Computed values

| Crystal | Symmetry | Case | Functional | Result |
|---|---|---|---|---|
| ZnSiSb2 | R3m | aluminum substitutional on silicon (Al_Si), 1 in 13 | PBEsol | substitution energy -0.7 eV |
| SnSi4C3Ge2 | Cm | arsenic substitutional on germanium (As_Ge) (site 2 of 2), 1 in 6 | PBE | substitution energy 0.0 eV |
| ordered PbSe0.5Te0.5(0 1 0) | Pmc21 | 15.0 Å film | CHGNet 0.3.0 (machine-learned potential) | surface formation energy 0.2 J/m^2 |
| SnHgSeTe | R3m | 2D sheet, 4 layers | PBE+D3(BJ) | energy of cleavage 0.4 J/m^2 |